Calculated properties

compound & symmetry & system & functional & remark & result \\
\hline
AuPt$_2$Fe & - & film with its surfaces parallel to the (11$\bar{2}$0) planes, about 8 Å thick, with Li for the outermost Au & PBEsol & - & mean distance to the nearest neighbour 2.585 Å; height between the outermost atoms 7.194 Å; distance from a replaced site to the nearest atom of the rest of the film 2.708 Å \\
tetragonal RuGdSi & P4/nmm & (100) face, 10.4 Å film & PBEsol & - & mean distance to the nearest neighbour 2.550 Å; distance between the film's outermost nuclei 8.536 Å; shortest distance between two atoms 2.383 Å \\
Ba4MgIn & P4/mmm & (110) surface, 9.0 Å film & r2SCAN & - & mean distance to the nearest neighbour 3.639 Å; distance between the film's outermost nuclei 6.111 Å; shortest distance between two atoms 3.582 Å \\
rhombohedral SnZnRh$_4$Sc$_2$ & R$\bar{3}$m & (10$\bar{1}$0) face, 6.4 Å film & r2SCAN & - & mean distance to the nearest neighbour 2.578 Å; distance between the film's outermost nuclei 5.309 Å; shortest distance between two atoms 2.440 Å \\
orthorhombic FeGdC$_2$ & Amm2 & (010) face, 13.5 Å film & PBEsol & doubtful & mean distance to the nearest neighbour 1.807 Å; distance between the film's outermost nuclei 12.45 Å; shortest distance between two atoms 1.371 Å \\
monoclinic RuSr$_3$C$_4$ & C2/m & (010) face, 7.5 Å film & r2SCAN & - & mean distance to the nearest neighbour 1.865 Å; distance between the film's outermost nuclei 6.666 Å; shortest distance between two atoms 1.279 Å \\
monoclinic Nb$_2$PdS$_4$Se$_2$ & C2/m & freestanding sheet, 1 layer & r2SCAN+D3(BJ) & - & mean distance to the nearest neighbour 2.427 Å; height between the outermost atoms 3.538 Å; lattice constant a 3.309 Å; lattice constant b 18.42 Å \\
monoclinic SnZnY$_2$ & P2$_1$/m & (010) face, 8.4 Å film & r2SCAN & - & mean distance to the nearest neighbour 2.851 Å; distance between the film's outermost nuclei 6.493 Å; shortest distance between two atoms 2.703 Å \\